First-principles data

DFT-r2SCAN predicts that Nb8Ta3AlMo4 [Pm-3m] has a volume of 17.2 Å³/atom.
DFT-PBEsol predicts that NaLiHgTe2 [I-4m2] has a lowest optical phonon at the zone centre (negative if imaginary) of 31.51 cm⁻¹.
SOGGA gives I2Br [C2] (+0.5% uniaxial strain along [100]) (remark: doubtful) a hole mass (harmonic mean over directions) of 0.970 m_e.
DFT-PBEsol gives rock-salt indium arsenide a bulk modulus of 73 GPa. In the lab, InAs (Fm-3m) shows a bulk modulus of 40.6 GPa (rock-salt, high-pressure phase, extrapolated to zero pressure, EDXD).
DFT-PBEsol gives NbCoAl [P-62m] a density of 7.093 g/cm³, a mean distance to the nearest neighbour of 2.481 Å, a lattice constant a of 6.634 Å, a lattice constant c of 3.295 Å and a mean distance from the Nb site to its 13 nearest neighbours of 2.825 Å.
DFT-r2SCAN predicts that Hf4CoP [P4/mcc] has a volume of 17.7 Å³/atom.
SevenNet-0 (machine-learned potential) gives HfZr5O6 [P-62m] a shear modulus (Hill average) of 60.13 GPa, a Young's modulus (Hill average) of 163.6 GPa, an elastic constant C11 of 221.3 GPa, an elastic constant C12 of 145.3 GPa, an elastic constant C13 of 183.9 GPa and an elastic constant C33 of 406.3 GPa.
DFT-r2SCAN gives CaNiF6 [R-3] (+3.6% biaxial strain in the (11-20) plane) a volume of 13.1 Å³/atom.
PBEsol+DMFT predicts that FeZn2Al6 [P-62m] (+1% biaxial strain in the (0001) plane) has a largest lasting moment of a d shell in the paramagnet of 0.160 μB, a largest instantaneous moment of a d shell of 1.621 μB and a mass enhancement of the quasiparticles of 1.098.
r2SCAN+SOC gives GaBi4Se7 [P-3m1] (remark: doubtful: it includes the strain energy of another functional's geometry) a formation energy of -0.30 eV/atom.
HSE06+D3(BJ) predicts that C2I4O2Pt2 [C2/c] (+0.8% biaxial strain in the (010) plane) (remark: doubtful) has a hole mass (harmonic mean over directions) of 1.736 m_e.
DFT-r2SCAN predicts that Mn3Pb [P4mm] has a lattice constant a of 4.130 Å, a lattice constant c of 4.199 Å, a density of 8.623 g/cm³ and a mean distance to the nearest neighbour of 2.921 Å.
PBEsol+D3(BJ) predicts that silicon tetrachloride [I-43m] (at 2 GPa) has an electron effective mass of 3.67 m_e.
rVV10 gives CoCu7 [Fm-3m] (remark: not the ground state) a magnetic moment of 0.14 μB/atom.
DD-r2SCANH gives C18H16Cl2N4Pd [P-1] a theoretical smallest direct gap of 5.823 eV.
DFT-HSE06 gives Ti4O5 [I4/m] (+2% biaxial strain in the (001) plane, other dimensions held) a density of states within about 0.2 eV of the Fermi level of 0.313 states/eV per atom, an energy relative to the unstrained cell of 12.94 meV/atom and a mean in-plane stress, positive in tension of 9.751 GPa.